First-principles data

| Compound | Case | Functional | Remark | Result |
|---|---|---|---|---|
| Ni–I pair (neutral atoms, isolated) | zero of energy at infinitely separated atoms, lowest electronic state obtained | scalar-relativistic Hartree-Fock | not checked against measurements | interaction potential at an internuclear distance of 0.3 Å 9114.4 eV; interaction potential at an internuclear distance of 0.35 Å 6129.5 eV; interaction potential at an internuclear distance of 0.4 Å 4304.7 eV; interaction potential at an internuclear distance of 0.45 Å 3070.6 eV; interaction potential at an internuclear distance of 0.5 Å 2186.5 eV; interaction potential at an internuclear distance of 0.6 Å 1181.6 eV |
| Br–Ta pair (neutral atoms, isolated) | zero of energy at infinitely separated atoms, lowest electronic state obtained | scalar-relativistic r2SCAN | not checked against measurements; lacks spin-orbit coupling, which matters here | interaction potential at an internuclear distance of 1.8 Å 2.189 eV; interaction potential at an internuclear distance of 2 Å -1.936 eV; interaction potential at an internuclear distance of 2.2 Å -3.714 eV |
| N–Pb pair (neutral atoms, isolated) | zero of energy at infinitely separated atoms, lowest electronic state obtained | scalar-relativistic MP2 | not checked against measurements | interaction potential at an internuclear distance of 0.7 Å 303.0 eV |
| As–Mo pair (neutral atoms, isolated) | zero of energy at infinitely separated atoms, lowest electronic state obtained | scalar-relativistic LDA | not checked against measurements | interaction potential at an internuclear distance of 2.2 Å -4.173 eV |
| He–Si pair (neutral atoms, isolated) | zero of energy at infinitely separated atoms, lowest electronic state obtained | scalar-relativistic PBE0 | not checked against measurements | interaction potential at an internuclear distance of 0.05 Å 5835.9 eV; interaction potential at an internuclear distance of 0.07 Å 3751.9 eV; interaction potential at an internuclear distance of 0.1 Å 2257.8 eV; interaction potential at an internuclear distance of 0.125 Å 1595.6 eV; interaction potential at an internuclear distance of 0.15 Å 1177.9 eV; interaction potential at an internuclear distance of 0.2 Å 705.7 eV |
| an isolated pair of neutral Ni and Xe atoms | lowest electronic state found, relative to the separate atoms | scalar-relativistic LDA | not checked against measurements | interaction potential at an internuclear distance of 2.2 Å -0.788 eV; interaction potential at an internuclear distance of 2.4 Å -0.660 eV; interaction potential at an internuclear distance of 2.6 Å -0.415 eV; interaction potential at an internuclear distance of 2.8 Å -0.374 eV |
| an isolated pair of neutral Cu and Tc atoms | lowest electronic state found, relative to the separate atoms | scalar-relativistic MP2 | not checked against measurements; less sure, as one determinant describes the pair poorly | interaction potential at an internuclear distance of 0.9 Å 194.6 eV; interaction potential at an internuclear distance of 1 Å 119.9 eV; interaction potential at an internuclear distance of 1.1 Å 74.41 eV; interaction potential at an internuclear distance of 1.2 Å 46.18 eV; interaction potential at an internuclear distance of 1.5 Å 11.52 eV |
| an isolated pair of neutral V and Rh atoms | lowest electronic state found, relative to the separate atoms | scalar-relativistic CCSD(T) | not checked against measurements; less sure, as one determinant describes the pair poorly | interaction potential at an internuclear distance of 0.6 Å 972.7 eV; interaction potential at an internuclear distance of 1.4 Å 8.569 eV; interaction potential at an internuclear distance of 1.5 Å 2.711 eV; interaction potential at an internuclear distance of 1.6 Å -0.577 eV; interaction potential at an internuclear distance of 1.8 Å -3.125 eV |
| He–Xe pair (neutral atoms, isolated) | zero of energy at infinitely separated atoms, lowest electronic state obtained | scalar-relativistic r2SCAN | this method missed its lab check on noble gases' repulsion below 80 eV | interaction potential at an internuclear distance of 1.4 Å 10.14 eV; interaction potential at an internuclear distance of 1.5 Å 7.618 eV; interaction potential at an internuclear distance of 1.6 Å 5.698 eV; interaction potential at an internuclear distance of 1.8 Å 3.132 eV; interaction potential at an internuclear distance of 2 Å 1.681 eV; interaction potential at an internuclear distance of 2.2 Å 0.883 eV |
| Mo–Hg pair (neutral atoms, isolated) | zero of energy at infinitely separated atoms, lowest electronic state obtained | scalar-relativistic PBE0 | not checked against measurements | interaction potential at an internuclear distance of 1.5 Å 35.42 eV; interaction potential at an internuclear distance of 1.6 Å 24.51 eV; interaction potential at an internuclear distance of 1.8 Å 11.56 eV; interaction potential at an internuclear distance of 2 Å 5.095 eV; interaction potential at an internuclear distance of 2.2 Å 2.031 eV; interaction potential at an internuclear distance of 2.4 Å 0.623 eV |
| an isolated pair of neutral Ni and Hg atoms | lowest electronic state found, relative to the separate atoms | scalar-relativistic r2SCAN | not checked against measurements | interaction potential at an internuclear distance of 1.4 Å 29.97 eV; interaction potential at an internuclear distance of 1.5 Å 18.99 eV; interaction potential at an internuclear distance of 1.6 Å 11.90 eV; interaction potential at an internuclear distance of 1.8 Å 4.425 eV; interaction potential at an internuclear distance of 2 Å 1.198 eV; interaction potential at an internuclear distance of 2.2 Å -0.082 eV |
| an isolated pair of neutral Li atoms | lowest electronic state found, relative to the separate atoms | scalar-relativistic PBE0 | not checked against measurements | interaction potential at an internuclear distance of 0.05 Å 2025.1 eV; interaction potential at an internuclear distance of 0.07 Å 1318.4 eV; interaction potential at an internuclear distance of 0.1 Å 812.8 eV; interaction potential at an internuclear distance of 0.125 Å 591.4 eV; interaction potential at an internuclear distance of 0.15 Å 452.1 eV; interaction potential at an internuclear distance of 0.2 Å 291.1 eV |
| N–V pair (neutral atoms, isolated) | zero of energy at infinitely separated atoms, lowest electronic state obtained | scalar-relativistic ωB97M-V | not checked against measurements | interaction potential at an internuclear distance of 0.35 Å 981.8 eV; interaction potential at an internuclear distance of 0.4 Å 710.3 eV; interaction potential at an internuclear distance of 0.45 Å 524.8 eV; interaction potential at an internuclear distance of 0.5 Å 387.4 eV; interaction potential at an internuclear distance of 0.6 Å 208.1 eV; interaction potential at an internuclear distance of 0.7 Å 110.7 eV |
| Al–Se pair (neutral atoms, isolated) | zero of energy at infinitely separated atoms, lowest electronic state obtained | scalar-relativistic MP2 | not checked against measurements; the basis may hold a barely bound electron too tightly | interaction potential at an internuclear distance of 0.6 Å 520.2 eV |
| an isolated pair of neutral Al and Mo atoms | lowest electronic state found, relative to the separate atoms | scalar-relativistic LDA | not checked against measurements | interaction potential at an internuclear distance of 1.1 Å 63.78 eV; interaction potential at an internuclear distance of 1.2 Å 40.88 eV; interaction potential at an internuclear distance of 1.3 Å 25.88 eV; interaction potential at an internuclear distance of 1.4 Å 16.21 eV; interaction potential at an internuclear distance of 1.5 Å 9.929 eV; interaction potential at an internuclear distance of 1.6 Å 5.808 eV |
| an isolated pair of neutral Tc and Hf atoms | lowest electronic state found, relative to the separate atoms | scalar-relativistic LDA | not checked against measurements; lacks spin-orbit coupling, which matters here | interaction potential at an internuclear distance of 1.1 Å 118.6 eV; interaction potential at an internuclear distance of 1.2 Å 68.38 eV; interaction potential at an internuclear distance of 1.3 Å 37.70 eV; interaction potential at an internuclear distance of 1.4 Å 18.87 eV; interaction potential at an internuclear distance of 1.5 Å 7.450 eV; interaction potential at an internuclear distance of 1.6 Å 0.745 eV |
| Se–In pair (neutral atoms, isolated) | zero of energy at infinitely separated atoms, lowest electronic state obtained | scalar-relativistic r2SCAN | not checked against measurements | interaction potential at an internuclear distance of 0.8 Å 498.4 eV; interaction potential at an internuclear distance of 0.9 Å 303.8 eV; interaction potential at an internuclear distance of 1 Å 186.6 eV; interaction potential at an internuclear distance of 1.1 Å 116.8 eV; interaction potential at an internuclear distance of 1.2 Å 74.36 eV; interaction potential at an internuclear distance of 1.3 Å 47.70 eV |
| Ar–Re pair (neutral atoms, isolated) | zero of energy at infinitely separated atoms, lowest electronic state obtained | scalar-relativistic Hartree-Fock | not checked against measurements; lacks spin-orbit coupling, which matters here | interaction potential at an internuclear distance of 2.8 Å 0.709 eV; interaction potential at an internuclear distance of 3 Å 0.462 eV; interaction potential at an internuclear distance of 3.25 Å 0.269 eV; interaction potential at an internuclear distance of 3.5 Å 0.155 eV |
| Pd–Lu pair (neutral atoms, isolated) | zero of energy at infinitely separated atoms, lowest electronic state obtained | scalar-relativistic PBE0 | not checked against measurements | interaction potential at an internuclear distance of 0.8 Å 623.3 eV; interaction potential at an internuclear distance of 0.9 Å 365.7 eV; interaction potential at an internuclear distance of 1 Å 218.7 eV; interaction potential at an internuclear distance of 1.1 Å 133.1 eV; interaction potential at an internuclear distance of 1.2 Å 81.75 eV; interaction potential at an internuclear distance of 1.3 Å 50.04 eV |
| H–P pair (neutral atoms, isolated) | zero of energy at infinitely separated atoms, lowest electronic state obtained | scalar-relativistic Hartree-Fock | not checked against measurements | interaction potential at an internuclear distance of 0.6 Å 36.20 eV; interaction potential at an internuclear distance of 0.7 Å 20.67 eV; interaction potential at an internuclear distance of 0.8 Å 11.08 eV; interaction potential at an internuclear distance of 0.9 Å 5.197 eV; interaction potential at an internuclear distance of 1 Å 1.653 eV; interaction potential at an internuclear distance of 1.1 Å -0.418 eV |
| H–Ag pair (neutral atoms, isolated) | zero of energy at infinitely separated atoms, lowest electronic state obtained | scalar-relativistic ωB97M-V | not checked against measurements | interaction potential at an internuclear distance of 0.05 Å 8839.0 eV; interaction potential at an internuclear distance of 0.07 Å 5520.9 eV; interaction potential at an internuclear distance of 0.1 Å 3212.9 eV; interaction potential at an internuclear distance of 0.125 Å 2219.0 eV; interaction potential at an internuclear distance of 0.15 Å 1610.0 eV; interaction potential at an internuclear distance of 0.2 Å 947.6 eV |
| an isolated pair of neutral K and Ca atoms | lowest electronic state found, relative to the separate atoms | scalar-relativistic LDA | not checked against measurements | interaction potential at an internuclear distance of 1.8 Å 6.565 eV; interaction potential at an internuclear distance of 2 Å 3.760 eV; interaction potential at an internuclear distance of 2.2 Å 2.323 eV; interaction potential at an internuclear distance of 2.4 Å 1.534 eV; interaction potential at an internuclear distance of 2.6 Å 1.032 eV; interaction potential at an internuclear distance of 2.8 Å 0.691 eV |
| He–B pair (neutral atoms, isolated) | zero of energy at infinitely separated atoms, lowest electronic state obtained | scalar-relativistic MP2 | not checked against measurements | interaction potential at an internuclear distance of 2 Å 0.289 eV; interaction potential at an internuclear distance of 2.2 Å 0.150 eV; interaction potential at an internuclear distance of 2.4 Å 0.073 eV; interaction potential at an internuclear distance of 2.6 Å 0.033 eV |
| Ag–Cd pair (neutral atoms, isolated) | zero of energy at infinitely separated atoms, lowest electronic state obtained | scalar-relativistic LDA | not checked against measurements | interaction potential at an internuclear distance of 0.8 Å 617.6 eV; interaction potential at an internuclear distance of 0.9 Å 386.6 eV; interaction potential at an internuclear distance of 1 Å 249.7 eV; interaction potential at an internuclear distance of 1.1 Å 162.8 eV; interaction potential at an internuclear distance of 1.2 Å 107.3 eV; interaction potential at an internuclear distance of 1.3 Å 70.37 eV |